First-principles data

crystal; symmetry; system; method; binding energy of the lowest direct exciton [eV]; energy of the lowest bright exciton [eV]; refractive index at 589 nm with excitons
aluminum orthoniobate; I-4m2, No. 119; biaxially strained by +2% in the (001) plane, cell otherwise fixed; HSE06+BSE; 0.541; 2.693; 2.317